Simulation summary

Within rVV10, HfSnSe4 (P-1) (P-1 chemical order, 58% hetero-pairs) is found to have a configurational energy (C2/m ordering taken as zero) of -3.923 meV atom⁻¹. SnHgZn2S4 (I-42m) ((001) biaxial strain, ε = -1%) was studied in HSE06, where its computed bandgap equals 1.89 eV. Within HSE06, Ru2NiSn3 (Cmmm) is found to have a mean atomic volume of 18.5 Å³ per atom. Hf8Zn (I4/mmm) (under 1 GPa pressure) was studied in PBEsol, where its N(E) within ~0.2 eV of EF equals 1.023 states/eV per atom. Within r2SCAN-L, Rh2Au (P-3m1) is found to have a formation energy per atom of 0.13 eV atom⁻¹. Within r2SCAN, V4N3 (I4/mmm) is found to have a N(E) within ~0.2 eV of EF of 0.577 states/eV per atom. weberite-type Gd3NbO7 (C2221) was studied in TM, where its magnetic moment equals 1.91 μB per atom. Within rVV10, C3H3FN2O3 (P21/m) (remark: without LO-TO splitting) is found to have a top zone-centre optical mode of 3121 1/cm.